compound & space group & method & result & lab value \\
\hline
RbMo2Br4Cl3 & C2 & r²SCAN+U & maximum magnetic moment on an individual atom 2.17 μB; magnetic polarization J 0.00 T; E(lowest non-FM order) − E(FM) -33 meV per magnetic atom & - \\
KNaFeO(PO4) & #60 & r2SCAN & maximum magnetic moment on an individual atom 3.66 μB; magnetic polarization J 0.00 T; E(lowest non-FM order) − E(FM) -220 meV per magnetic atom & - \\
La2CoO4 & #139 & PBE+U & maximum magnetic moment on an individual atom 2.41 μB; magnetic polarization J 0.00 T; E(lowest non-FM order) − E(FM) -117 meV per magnetic atom & La2CoO4 (Cmce): ordered moment 2.9 μB (for Co) \\
UHTe & P4/nmm & PBE & maximum magnetic moment on an individual atom 2.07 μB; magnetic polarization J 0.59 T; absolute DOS spin polarization at E_F 97 %; E(lowest non-FM order) − E(FM) 14 meV per magnetic atom & - \\
Fe2MoO4 & #28 & r2SCAN & maximum magnetic moment on an individual atom 3.45 μB; magnetic polarization J 0.02 T; absolute DOS spin polarization at E_F 57 % & Fe2MoO4 (inverse spinel, Fd-3m): saturation moment per atom 0.0257 μB (0 K) \\
Rb2NiI6 & #225 & r²SCAN+rVV10 & maximum magnetic moment on an individual atom 0.50 μB; magnetic polarization J 0.01 T; absolute DOS spin polarization at E_F 36 % & - \\
Mn5PtGa3 & #12 & r2SCAN & maximum magnetic moment on an individual atom 3.82 μB; magnetic polarization J 0.00 T; absolute DOS spin polarization at E_F 0.0 %; E(lowest non-FM order) − E(FM) -60 meV per magnetic atom & - \\
Sr3Mn2N4 & #5 & r²SCAN+rVV10 & maximum magnetic moment on an individual atom 3.18 μB; magnetic polarization J 0.00 T; absolute DOS spin polarization at E_F 0.0 %; E(lowest non-FM order) − E(FM) -239 meV per magnetic atom & - \\